| Crystal | System | Theory | Remark | Result |
|---|---|---|---|---|
| a-InGaZnO (In:Ga:Zn = 5:1:6) | O atom (bonded to 2 In and 2 Zn at 1.94 to 2.15 Å), undefected host, quenched structure no. 6 | r²SCAN with semicore states | such values missed their lab check; a learned potential made the glass | electric quadrupole coupling constant C_Q of the O-17 nucleus -3.26 MHz |
| one Cs atom on free-standing graphene with a 555-777 divacancy | - | r²SCAN+rVV10 | this method missed its lab check | binding energy at the most stable site, relative to the free atom (positive = bound) 2.91 eV; ETS − E_free atom for penetration through the sheet 11.48 eV; formation energy at the most stable site, referenced to bulk Cs -2.13 eV; transition-state energy for passing through the sheet, relative to bulk Cs 12.26 eV; ΔE at the most stable site, relative to an adatom on the defect-free sheet -1.16 eV; energy of the penetration transition state referenced to the adatom on the pristine sheet 13.23 eV |
| the aqueous cleavage of the Si-Si bond of Si(OH)-Si at a corner of a ten-atom cage cut from silicon and capped with H, as on a (111) face (a cluster model of silicon) by water (helped by H3PO4) | 3 further explicit waters, etchant at 1 mol/L, associative path | ωB97M-V/C-PCM//B3LYP-D4 | this method missed its lab check; in ωB97M-V/SMD it lies below a neighboring minimum, so is no barrier from that side | Gibbs free energy change at 25 °C from the separated reactants to the third transition state (2 H transfers) 101.9 kJ/mol |
| amorphous In-Ga oxide (In:Ga = 1:5) | Ga atom (bonded to 4 O; to 5 O without the defect; 2.27 Å from the defect) at an O vacancy (charge +2; the missing O was bonded to 3 Ga; nearest metals Ga at 1.8 Å, Ga at 2.0 Å, Ga at 2.3 Å, Ga at 2.5 Å and Ga at 3.2 Å) | HSE06 on r²SCAN geometries | such values missed their lab check; a learned potential made the glass; includes a lasting rearrangement of the glass | ⁷¹Ga quadrupole coupling C_Q (eQV_zz/h) 12.9 MHz |